1. Mg2TiSn (P4/mmm): r²SCAN wavelength of the reflectance dip 520 nm, reflectance at the dip 49 %
2. ScPdSn₄ (I4/mcm): r²SCAN wavelength of the reflectance dip 410 nm, reflectance at the dip 54 %